DFT results

Zr$_3$SnCN (P-3m1, #164) | r2SCAN | optical reflectivity R at 450 nm 51 % | optical reflectivity R at 550 nm 57 % | optical reflectivity R at 633 nm 57 % | optical reflectivity R at 650 nm 57 %
ScPt$_2$Au (I-4m2, #119) | r2SCAN | optical reflectivity R at 450 nm 53 % | optical reflectivity R at 550 nm 52 % | optical reflectivity R at 633 nm 48 % | optical reflectivity R at 650 nm 49 %
Ba$_2$Ag$_3$P$_4$ (Ibam, #72) | r2SCAN | optical reflectivity R at 450 nm 38 % | optical reflectivity R at 550 nm 34 % | optical reflectivity R at 633 nm 30 % | optical reflectivity R at 650 nm 29 %
Au$_2$MnAl (P4/mmm, #123) | r2SCAN | optical reflectivity R at 450 nm 63 % | optical reflectivity R at 550 nm 61 % | optical reflectivity R at 633 nm 63 % | optical reflectivity R at 650 nm 63 %